DFT results

crystal; system; functional; remark; C_Q(¹⁷O) [MHz]
amorphous InGaZnO4 of low density (5.24 g/cm³); O atom (bonded to 3 In and 1 Zn at 2.03 to 2.29 Å), defect-free, quenched sample 6; LAK on r2SCAN geometries; "such values missed their lab check; a learned potential made the glass"; -2.39